{"formula": "CsIK2O", "sg": "#123", "xc": "MACE-MPA-0 (machine-learned potential)", "remark": "doubtful: the cell and its end members may not have kept one structure", "ΔE_mix vs. Pm-3m K3OI and Pm-3m Cs3OI [meV atom⁻¹]": 22.36}